{"formula": "monoclinic HfO2", "case": "Nb_{Hf}–Lu_{Hf}, charge -1, spin 1/2, about C1 symmetry, nucleus: O with 1 Nb at 2.02 Å and 2 Hf at 2.07 to 2.12 Å, 2.02 Å from the atom with the most spin", "xc": "HSE06", "remark": "the sign means little, as η is near 1", "electric quadrupole interaction constant eQV_zz/h of O-17 [MHz]": -1.55, "EFG asymmetry parameter η": 0.94}